Computed values

r2SCAN gives Cu3GaO3 (space group P1, triclinic) a V/N of 11.0 A^3/atom. r2SCAN predicts that Y2TiN2 (space group Pnma, orthorhombic) has a V/N of 15.7 A^3/atom. r2SCAN+rVV10 gives NaIn4SnSb3 (space group P-43m, cubic) a V/N of 32.6 A^3/atom. r2SCAN+rVV10 predicts that Ag4ZnS3 (space group P1, triclinic) has a V/N of 20.0 A^3/atom.